Calculated properties

## Ca2 O6 Ru1 Ti1 (Pmm2)
PBEsol results
ΔEf: -2.53 eV per atom

## ZrVC2 (P4/mmm)
PBEsol results
ΔEf: -0.51 eV per atom